Relaxed structures from a DFT study of interstitial C near the interface of nitrided SiO2 on 4H-SiC(11-20)

They can include metastable forms and reference structures, such as a clean host or a free molecule. Learned potentials proposed many of the starting structures, and made any amorphous part.

A periodic cell (C69H4N12O60Si107, charge +1, net moment 1 μB), relaxed in HSE06:
252
Lattice="10.6618 0 0 0 10.0772 0 0.2082 1.0451 27.3764" pbc="T T T"
N 0.949 3.971 0.008
Si 1.01 2.281 0.482
Si 2.742 0.048 0.641
C 2.848 1.963 0.561
Si 8.025 0.404 0.743
Si 9.693 5.617 0.658
Si 6.215 7.817 0.733
C 6.316 9.691 0.736
Si 6.295 2.852 0.798
C 0.815 4.92 0.762
Si 4.613 5.266 0.804
Si 0.92 7.864 0.82
N 7.882 2.159 0.915
N 6.233 4.603 0.929
N 4.648 7.016 0.938
N 9.934 7.295 0.924
N 1.058 9.605 0.914
C 0.082 2.104 2.114
C 8.95 4.699 2.13
Si 0.093 0.213 2.238
Si 5.412 0.26 2.24
Si 3.608 2.707 2.213
Si 8.943 2.784 2.163
C 3.606 4.623 2.244
Si 7.158 5.292 2.24
C 7.21 7.181 2.189
C 3.673 9.621 2.185
C 8.967 9.74 2.199
C 5.378 2.144 2.26
Si 1.909 5.349 2.325
C 1.893 7.194 2.267
Si 3.69 7.74 2.252
Si 8.954 7.87 2.259
Si 2.747 0.207 3.745
C 2.719 2.107 3.735
Si 0.951 2.742 3.715
C 0.937 4.643 3.741
Si 9.829 5.31 3.744
Si 8.087 0.278 3.772
C 8.099 2.178 3.753
Si 6.298 2.769 3.781
C 6.306 4.66 3.788
Si 4.523 5.264 3.8
C 4.537 7.159 3.801
C 9.846 7.206 3.776
Si 0.972 7.811 3.806
Si 6.312 7.804 3.771
C 0.961 9.691 3.784
C 6.313 9.698 3.762
Si 5.414 0.242 5.302
Si 0.078 0.251 5.319
C 0.074 2.144 5.269
C 5.404 2.136 5.299
Si 3.622 2.745 5.294
Si 8.963 2.775 5.303
C 3.618 4.635 5.306
C 8.96 4.664 5.282
Si 1.846 5.274 5.312
Si 7.185 5.291 5.32
C 1.859 7.168 5.312
C 7.195 7.183 5.299
Si 3.639 7.794 5.323
Si 8.965 7.813 5.321
C 3.636 9.682 5.288
C 8.965 9.702 5.3
C 2.735 2.132 6.828
C 8.069 2.145 6.832
Si 0.96 2.758 6.827
Si 6.29 2.764 6.841
C 0.956 4.646 6.829
C 6.292 4.652 6.84
Si 4.515 5.277 6.849
Si 9.847 5.288 6.835
C 4.523 7.172 6.847
C 9.855 7.18 6.839
Si 0.967 7.801 6.85
Si 6.298 7.803 6.84
C 0.966 9.69 6.845
C 6.297 9.691 6.831
Si 2.741 10.317 6.839
Si 8.072 10.328 6.843
C 0.069 2.135 8.359
C 5.398 2.139 8.362
Si 3.622 2.759 8.379
Si 8.955 2.761 8.379
C 3.623 4.647 8.371
C 8.956 4.65 8.363
Si 1.849 5.279 8.374
Si 7.182 5.284 8.378
C 1.859 7.173 8.366
C 7.19 7.176 8.36
Si 3.633 7.8 8.386
Si 8.964 7.801 8.376
C 3.629 9.689 8.371
C 8.962 9.69 8.37
Si 0.075 10.319 8.391
Si 5.405 10.322 8.369
C 2.728 2.134 9.916
C 8.059 2.137 9.911
Si 0.949 2.753 9.909
Si 6.283 2.764 9.9
C 0.954 4.642 9.898
C 6.29 4.652 9.904
Si 4.517 5.281 9.909
Si 9.841 5.276 9.91
C 4.529 7.177 9.912
C 9.858 7.171 9.896
Si 0.973 7.795 9.904
Si 6.304 7.802 9.898
C 0.965 9.685 9.93
C 6.296 9.689 9.888
Si 2.74 10.316 9.921
Si 8.072 10.321 9.912
C 5.397 2.147 11.422
C 10.718 2.127 11.437
C 8.939 4.64 11.446
C 3.635 4.655 11.436
Si 1.85 5.266 11.433
Si 7.168 5.286 11.446
C 1.87 7.173 11.415
C 7.197 7.181 11.418
Si 8.982 7.799 11.432
C 8.958 9.691 11.444
Si 5.415 10.323 11.422
Si 8.935 2.745 11.467
Si 3.608 2.763 11.463
Si 3.649 7.798 11.459
C 3.629 9.695 11.458
Si 10.734 10.308 11.484
C 2.68 2.143 13.035
C 8.034 2.125 13.037
Si 0.904 2.718 13.008
Si 6.265 2.769 12.98
C 0.945 4.622 12.97
C 6.281 4.659 13.017
Si 4.497 5.288 12.999
Si 9.86 5.282 12.958
C 4.572 7.17 13.016
C 9.908 7.169 12.953
Si 1.014 7.787 12.971
Si 6.338 7.795 12.977
C 6.311 9.691 12.953
Si 2.721 10.336 13.005
Si 8.087 10.298 13.013
C 0.967 9.675 13.075
N 5.234 2.139 14.246
N 2.033 7.102 14.226
N 10.587 1.999 14.312
N 3.503 4.622 14.302
N 7.345 7.134 14.265
N 9.027 9.575 14.341
Si 1.897 5.37 14.402
Si 8.954 7.814 14.43
Si 5.358 10.455 14.369
Si 9.009 2.765 14.531
Si 3.656 2.872 14.466
C 9.015 4.667 14.54
Si 7.259 5.378 14.466
Si 3.603 7.82 14.479
C 3.663 9.685 14.476
Si 10.613 10.326 14.562
H 3.156 10.042 15.381
O 6.346 10.112 15.586
O 0.933 5.157 15.714
O 9.661 7.109 15.735
H 8.431 2.269 15.797
O 6.481 4.933 15.809
Si 9.998 5.503 15.908
O 4.181 7.32 15.908
O 3.158 2.521 15.991
O 0.454 9.892 16.075
O 4.167 4.67 17.115
Si 5.746 5.04 17.226
Si 6.385 10.006 17.167
Si 3.343 3.315 17.41
O 9.564 5.064 17.401
Si 4.634 7.582 17.434
O 5.132 9.105 17.627
O 7.764 9.331 17.593
Si 0.538 9.957 17.709
O 6.404 1.401 17.776
O 5.837 6.553 17.766
O 0.419 1.428 18.113
O 1.91 3.567 18.081
O 6.41 3.987 18.247
O 1.943 9.394 18.273
O 4.222 2.5 18.507
O 3.424 7.31 18.467
O 10.072 9.151 18.559
Si 5.828 2.557 18.713
Si 0.947 2.65 19.001
Si 9.876 5.002 18.981
Si 8.525 9.278 19.005
Si 2.731 8.47 19.346
O 10.311 3.51 19.418
O 0.439 6 19.353
O 7.906 8.008 19.782
O 8.612 5.47 19.888
O 8.256 10.569 19.956
O 3.926 9.281 20.068
O 6.298 2.311 20.223
O 1.79 2.153 20.284
O 1.778 7.871 20.514
Si 8.426 6.84 20.745
Si 0.653 6.752 20.77
Si 7.191 1.184 20.963
O 9.885 7.351 21.256
Si 4.546 9.765 21.467
O 6.131 10.125 21.458
Si 2.353 1.821 21.739
O 3.748 1.037 21.818
O 1.028 5.697 21.951
O 7.423 6.611 21.985
O 8.033 1.943 22.13
O 1.2 0.941 22.482
O 4.248 8.597 22.548
O 2.666 3.155 22.613
O 9.648 4.112 22.664
O 6.964 4.201 22.908
Si 8.29 3.267 23.03
Si 10.829 5.116 23.193
Si 6.787 5.779 23.225
O 5.258 6.295 23.498
Si 4.86 7.849 23.828
O 10.19 6.309 24.058
O 6.269 8.547 24.127
Si 1.026 10.821 24.07
Si 2.346 3.357 24.177
O 1.182 4.455 24.258
O 10.134 10.781 24.445
O 8.532 2.797 24.573
O 7.629 5.989 24.604
O 1.817 9.523 24.583
O 1.754 1.991 24.805
O 8.815 8.282 24.919
O 7.525 10.539 25.002
O 3.615 3.741 25.096
Si 9.009 6.69 25.051
O 3.891 8.091 25.122
Si 8.861 1.344 25.183
Si 7.376 8.956 25.184
Si 2.784 9.069 25.784
Si 4.095 3.937 26.616
O 9.319 6.27 26.594
O 6.958 8.423 26.652
O 3.402 10.335 26.657
O 9.134 1.296 26.776
H 0.496 2.692 26.768
O 5.656 3.47 26.831
O 4.118 5.557 26.907
O 1.818 8.3 26.851
H 5.99 11.089 27.222

A periodic cell (C69H4N12O60Si107), relaxed in HSE06:
252
Lattice="10.6618 0 0 0 10.0772 0 0.2082 1.0451 27.3764" pbc="T T T"
N 0.213 4.667 0.061
Si 9.573 5.603 0.544
Si 2.745 0.034 0.643
C 2.927 1.919 0.605
Si 1.164 2.535 0.621
Si 8.046 0.393 0.745
Si 6.212 7.809 0.717
C 6.334 9.682 0.746
Si 6.328 2.833 0.809
C 1.196 4.368 0.802
Si 4.633 5.235 0.838
Si 0.926 7.811 0.817
N 7.913 2.142 0.923
N 4.661 6.988 0.947
N 9.947 7.256 0.919
N 1.07 9.567 0.905
N 6.248 4.576 0.952
C 8.948 4.696 2.123
Si 0.125 0.203 2.215
Si 5.43 0.235 2.248
C 0.116 2.085 2.154
Si 3.669 2.681 2.24
Si 8.985 2.786 2.157
C 7.224 7.165 2.171
Si 8.979 7.844 2.242
C 3.688 9.585 2.189
C 8.994 9.719 2.19
C 5.428 2.115 2.283
C 3.677 4.592 2.298
Si 1.943 5.257 2.282
Si 7.178 5.271 2.254
C 1.906 7.13 2.252
Si 3.694 7.701 2.254
Si 2.769 0.179 3.742
Si 0.976 2.72 3.735
Si 9.858 5.285 3.715
Si 8.117 0.26 3.762
C 2.751 2.08 3.753
C 8.136 2.159 3.757
Si 6.34 2.751 3.791
C 0.97 4.616 3.758
C 6.338 4.641 3.812
Si 4.561 5.238 3.819
C 4.561 7.136 3.809
C 9.867 7.183 3.772
Si 0.998 7.774 3.786
Si 6.333 7.783 3.76
C 0.985 9.661 3.777
C 6.34 9.676 3.767
Si 0.106 0.225 5.31
Si 5.44 0.222 5.3
C 0.103 2.117 5.292
C 5.434 2.116 5.309
Si 3.65 2.725 5.299
Si 8.996 2.756 5.302
C 3.644 4.614 5.325
C 8.996 4.645 5.282
Si 1.868 5.249 5.305
Si 7.221 5.27 5.322
C 1.883 7.146 5.312
C 7.221 7.163 5.298
Si 3.663 7.772 5.321
Si 8.992 7.792 5.31
C 3.661 9.661 5.294
C 8.991 9.681 5.298
C 2.762 2.113 6.84
C 8.096 2.127 6.837
Si 0.987 2.739 6.832
Si 6.318 2.747 6.841
C 0.985 4.628 6.84
C 6.32 4.636 6.849
Si 9.877 5.269 6.828
C 9.88 7.162 6.84
Si 0.993 7.78 6.841
Si 6.323 7.785 6.833
C 0.992 9.669 6.848
C 6.322 9.673 6.835
Si 2.766 10.298 6.836
Si 8.099 10.31 6.835
Si 4.54 5.258 6.852
C 4.548 7.154 6.854
C 0.093 2.118 8.368
C 5.423 2.123 8.368
Si 3.647 2.743 8.38
Si 8.98 2.746 8.377
C 3.648 4.632 8.381
C 8.982 4.635 8.367
Si 1.874 5.263 8.373
Si 7.208 5.269 8.377
C 1.883 7.157 8.369
C 7.215 7.161 8.362
Si 3.657 7.784 8.384
Si 8.989 7.786 8.369
C 3.653 9.673 8.376
C 8.986 9.675 8.371
Si 0.1 10.303 8.385
Si 5.429 10.307 8.364
C 2.75 2.121 9.922
C 8.082 2.124 9.914
Si 0.972 2.741 9.909
Si 6.306 2.751 9.899
C 0.978 4.63 9.904
C 6.314 4.64 9.909
Si 4.54 5.269 9.91
Si 9.865 5.263 9.907
C 4.553 7.165 9.919
C 9.881 7.158 9.897
Si 0.997 7.782 9.899
Si 6.327 7.789 9.894
C 0.987 9.671 9.932
C 6.319 9.677 9.89
Si 2.762 10.303 9.918
Si 8.095 10.308 9.905
C 5.418 2.137 11.425
C 10.739 2.117 11.441
C 3.657 4.646 11.441
C 8.961 4.63 11.449
Si 1.872 5.257 11.432
Si 7.19 5.276 11.445
C 1.891 7.163 11.418
C 7.218 7.171 11.42
Si 9.004 7.789 11.427
C 8.978 9.681 11.443
Si 5.436 10.313 11.416
Si 8.956 2.736 11.465
Si 3.629 2.754 11.462
Si 3.671 7.788 11.46
C 3.65 9.685 11.461
Si 0.092 10.298 11.479
C 2.698 2.136 13.037
C 8.052 2.119 13.039
Si 0.923 2.711 13.006
Si 6.284 2.762 12.979
C 0.965 4.615 12.972
C 6.302 4.652 13.019
Si 4.518 5.281 12.999
Si 9.88 5.275 12.958
C 4.593 7.163 13.027
C 9.929 7.161 12.952
Si 1.034 7.78 12.967
Si 6.358 7.788 12.975
C 6.329 9.684 12.951
Si 2.738 10.329 13.001
Si 8.105 10.291 13.007
C 0.984 9.668 13.076
N 5.25 2.134 14.248
N 2.051 7.097 14.227
N 10.605 1.996 14.313
N 3.523 4.618 14.305
N 7.365 7.13 14.267
N 9.043 9.57 14.337
Si 1.917 5.365 14.399
Si 8.974 7.81 14.424
Si 5.371 10.45 14.36
Si 9.027 2.76 14.53
Si 3.672 2.868 14.466
C 9.034 4.664 14.547
Si 7.277 5.375 14.465
Si 3.618 7.818 14.485
C 3.677 9.682 14.474
Si 10.626 10.323 14.556
H 3.173 10.042 15.38
O 6.35 10.104 15.582
O 0.956 5.156 15.715
O 9.684 7.111 15.732
H 8.452 2.264 15.799
O 6.487 4.943 15.807
Si 10.022 5.506 15.909
O 4.17 7.338 15.935
O 3.169 2.527 15.993
O 0.452 9.902 16.077
O 4.165 4.686 17.111
Si 5.746 5.054 17.219
Si 6.39 10.027 17.162
Si 3.339 3.333 17.408
O 9.603 5.093 17.412
Si 4.64 7.598 17.456
O 5.155 9.115 17.645
O 7.79 9.393 17.576
Si 0.539 9.965 17.708
O 6.384 1.428 17.755
O 5.843 6.563 17.766
O 0.45 1.433 18.128
O 1.904 3.585 18.076
O 6.407 4.003 18.242
O 1.936 9.367 18.242
O 4.214 2.525 18.513
O 3.451 7.326 18.514
O 10.073 9.173 18.57
Si 5.82 2.576 18.708
Si 0.952 2.669 19.012
Si 9.885 5.014 18.997
Si 8.522 9.308 19.001
O 10.296 3.511 19.409
O 0.448 5.987 19.426
Si 2.715 8.49 19.36
O 7.878 8.024 19.725
O 8.6 5.489 19.864
O 3.877 9.371 20.048
O 8.248 10.584 19.97
O 6.298 2.332 20.212
O 1.789 2.215 20.309
O 1.749 7.903 20.524
Si 8.384 6.864 20.706
Si 0.618 6.795 20.822
Si 7.181 1.211 20.972
O 9.828 7.398 21.238
O 6.103 10.157 21.445
Si 4.508 9.831 21.454
O 3.75 1.121 21.818
Si 2.338 1.88 21.774
O 7.336 6.634 21.901
O 8.02 1.986 22.126
O 0.963 5.812 22.066
O 1.195 0.973 22.489
O 4.154 8.648 22.494
O 2.626 3.203 22.664
O 9.606 4.183 22.691
O 6.906 4.227 22.841
Si 8.248 3.321 23.03
Si 6.687 5.808 23.138
Si 10.765 5.182 23.295
O 5.162 6.344 23.385
Si 4.77 7.889 23.77
O 6.153 8.637 24.059
Si 0.97 10.86 24.079
Si 2.302 3.394 24.238
O 10.085 6.306 24.214
O 1.158 4.511 24.307
O 10.062 10.833 24.384
O 7.485 6.039 24.517
O 8.478 2.857 24.573
O 1.752 9.562 24.596
O 1.673 2.03 24.829
O 8.675 8.35 24.769
O 7.447 10.626 24.963
O 3.593 3.728 25.142
Si 8.812 6.769 25.058
O 3.811 8.094 25.064
Si 7.265 9.043 25.116
Si 8.808 1.392 25.167
Si 2.744 9.085 25.775
O 8.808 6.517 26.643
O 6.848 8.502 26.575
O 3.403 10.335 26.636
O 9.118 1.296 26.747
Si 4.117 3.908 26.659
H 0.64 3.21 26.783
O 5.692 3.463 26.833
O 1.819 8.29 26.834
O 4.125 5.531 26.942
H 6.003 11.09 27.24

A periodic cell (C69H4N12O60Si107, charge -1, net moment 1 μB), relaxed in HSE06:
252
Lattice="10.6618 0 0 0 10.0772 0 0.2082 1.0451 27.3764" pbc="T T T"
Si 0.963 2.38 0.45
C 2.834 1.976 0.599
Si 2.711 0.076 0.658
C 0.878 4.942 0.713
Si 9.853 5.554 0.66
Si 6.205 7.804 0.738
C 6.313 9.677 0.75
Si 8.021 0.394 0.767
Si 6.293 2.84 0.811
Si 4.604 5.247 0.826
Si 0.913 7.811 0.822
N 7.877 2.14 0.93
N 6.231 4.589 0.939
N 4.642 7.003 0.944
N 9.918 7.3 0.918
N 1.066 9.562 0.947
C 0.082 2.083 2.146
C 8.948 4.684 2.136
Si 0.101 0.206 2.23
Si 5.402 0.247 2.246
Si 3.605 2.703 2.217
Si 8.968 2.787 2.157
Si 1.861 5.268 2.207
Si 7.182 5.272 2.233
C 7.205 7.167 2.189
Si 8.96 7.847 2.235
C 3.667 9.604 2.192
C 8.966 9.725 2.211
C 5.38 2.128 2.279
C 3.623 4.604 2.27
C 1.892 7.15 2.27
Si 3.665 7.715 2.251
Si 2.741 0.192 3.739
Si 0.947 2.738 3.707
Si 9.848 5.28 3.719
Si 8.091 0.268 3.766
C 2.72 2.09 3.75
C 8.099 2.164 3.763
Si 6.305 2.761 3.781
C 0.956 4.627 3.763
C 6.309 4.65 3.797
Si 4.521 5.244 3.792
C 4.538 7.144 3.807
C 9.847 7.184 3.776
Si 0.979 7.78 3.783
Si 6.31 7.786 3.76
C 0.961 9.666 3.795
C 6.314 9.681 3.77
Si 0.081 0.236 5.309
Si 5.414 0.229 5.295
C 0.077 2.127 5.287
C 5.405 2.123 5.309
Si 3.62 2.733 5.286
Si 8.969 2.763 5.296
C 3.622 4.621 5.319
C 8.968 4.65 5.289
Si 1.844 5.252 5.293
Si 7.194 5.274 5.309
C 1.861 7.151 5.319
C 7.198 7.168 5.302
Si 3.637 7.777 5.313
Si 8.971 7.794 5.304
C 3.637 9.668 5.297
C 8.966 9.685 5.306
C 2.737 2.119 6.838
C 8.07 2.132 6.841
Si 0.961 2.748 6.821
Si 6.293 2.752 6.833
C 0.963 4.635 6.844
C 6.296 4.641 6.847
Si 4.517 5.263 6.839
Si 9.854 5.272 6.824
C 9.858 7.167 6.843
Si 0.971 7.785 6.837
Si 6.301 7.789 6.828
C 6.299 9.678 6.837
Si 2.742 10.304 6.83
Si 8.076 10.315 6.832
C 4.526 7.16 6.853
C 0.968 9.675 6.854
C 0.071 2.124 8.37
C 5.4 2.128 8.369
Si 3.623 2.748 8.371
Si 8.958 2.751 8.372
C 3.627 4.637 8.379
C 8.96 4.639 8.37
Si 1.851 5.268 8.366
Si 7.187 5.273 8.369
C 1.862 7.163 8.372
C 7.194 7.166 8.364
Si 3.636 7.788 8.376
Si 8.968 7.79 8.365
C 3.631 9.678 8.377
C 8.965 9.679 8.376
Si 0.078 10.309 8.383
Si 5.407 10.312 8.36
C 2.73 2.126 9.922
C 8.061 2.128 9.917
Si 0.951 2.745 9.904
Si 6.285 2.755 9.894
C 0.958 4.634 9.906
C 6.293 4.644 9.909
Si 4.519 5.272 9.902
Si 9.845 5.267 9.902
C 4.533 7.169 9.917
C 9.862 7.162 9.899
Si 0.977 7.786 9.896
Si 6.308 7.793 9.889
C 0.967 9.676 9.936
C 6.299 9.681 9.892
Si 2.742 10.307 9.914
Si 8.075 10.312 9.904
C 5.399 2.14 11.427
C 10.72 2.121 11.443
C 3.638 4.649 11.44
C 8.942 4.633 11.45
Si 1.853 5.26 11.429
Si 7.171 5.279 11.439
C 1.872 7.167 11.42
C 7.2 7.175 11.42
Si 8.986 7.792 11.425
C 8.96 9.684 11.447
Si 5.418 10.316 11.415
Si 8.937 2.739 11.461
Si 3.61 2.757 11.457
Si 3.652 7.791 11.452
C 3.631 9.688 11.462
Si 10.736 10.301 11.479
C 2.68 2.138 13.038
C 8.035 2.121 13.04
Si 0.905 2.713 13.004
Si 6.266 2.764 12.975
C 0.947 4.617 12.974
C 6.284 4.655 13.019
Si 4.499 5.283 12.993
Si 9.862 5.278 12.953
C 4.576 7.165 13.019
C 9.912 7.164 12.954
Si 1.017 7.782 12.967
Si 6.341 7.791 12.97
C 6.313 9.686 12.954
Si 2.723 10.331 13.001
Si 8.09 10.293 13.007
C 0.969 9.671 13.082
N 5.235 2.137 14.249
N 2.035 7.099 14.231
N 10.588 1.999 14.317
N 3.506 4.62 14.305
N 7.347 7.133 14.267
N 9.028 9.572 14.343
Si 1.899 5.367 14.398
Si 8.957 7.811 14.423
Si 5.36 10.453 14.362
Si 9.01 2.762 14.527
Si 3.657 2.869 14.461
C 9.016 4.665 14.542
Si 7.261 5.378 14.46
Si 3.606 7.817 14.474
C 3.666 9.683 14.476
Si 10.612 10.326 14.561
H 3.159 10.038 15.382
O 6.347 10.117 15.585
O 0.935 5.159 15.716
O 9.662 7.11 15.735
H 8.436 2.271 15.799
O 6.483 4.945 15.811
Si 9.999 5.504 15.905
O 4.179 7.327 15.912
O 3.161 2.525 15.992
O 0.444 9.912 16.087
O 4.163 4.683 17.112
Si 5.743 5.053 17.222
Si 6.385 10.023 17.165
Si 3.339 3.328 17.404
O 9.565 5.075 17.402
Si 4.63 7.596 17.435
O 5.137 9.116 17.625
O 7.769 9.364 17.597
Si 0.532 9.983 17.719
O 6.391 1.42 17.768
O 5.83 6.564 17.77
O 0.421 1.452 18.133
O 1.906 3.587 18.07
O 6.404 4.001 18.244
O 1.941 9.415 18.269
O 4.216 2.519 18.506
O 3.419 7.334 18.468
O 10.066 9.178 18.572
Si 5.822 2.572 18.714
Si 0.954 2.68 19.016
Si 9.877 5.035 18.985
Si 8.516 9.304 19.019
O 0.433 6.043 19.344
O 10.317 3.545 19.422
Si 2.731 8.499 19.35
O 7.88 8.031 19.774
O 8.61 5.505 19.88
O 8.249 10.596 19.963
O 3.93 9.309 20.056
O 6.295 2.333 20.219
O 1.812 2.206 20.289
O 1.769 7.906 20.508
Si 0.636 6.794 20.77
Si 8.409 6.87 20.75
Si 7.187 1.216 20.98
O 9.868 7.414 21.226
Si 4.538 9.784 21.473
O 6.122 10.155 21.452
O 3.736 1.053 21.81
Si 2.353 1.866 21.761
O 0.989 5.741 21.942
O 7.411 6.629 21.981
O 8.029 1.987 22.127
O 1.176 0.999 22.466
O 4.248 8.598 22.522
O 2.7 3.187 22.626
O 9.645 4.144 22.671
O 6.964 4.233 22.914
Si 8.291 3.302 23.056
Si 10.815 5.163 23.216
Si 6.788 5.812 23.251
O 5.254 6.326 23.496
Si 4.86 7.883 23.834
O 10.16 6.348 24.062
O 6.276 8.584 24.083
Si 1.017 10.867 24.067
Si 2.358 3.407 24.2
O 1.216 4.52 24.218
O 10.125 10.804 24.433
O 1.865 9.591 24.526
O 8.534 2.815 24.582
O 7.629 6.025 24.611
O 1.72 2.049 24.782
O 8.797 8.319 24.89
O 7.514 10.571 24.966
O 3.631 3.744 25.113
Si 9.006 6.731 25.107
O 3.902 8.161 25.11
Si 8.856 1.357 25.199
Si 7.364 8.988 25.174
Si 2.79 9.147 25.778
O 9.249 6.365 26.638
O 6.909 8.453 26.622
O 3.41 10.411 26.639
Si 4.064 3.937 26.664
O 9.108 1.27 26.781
O 1.809 8.391 26.796
H 0.587 2.475 26.886
O 5.639 3.463 26.85
O 4.127 5.561 26.91
H 5.982 11.085 27.242
N 0.876 4.944 27.251
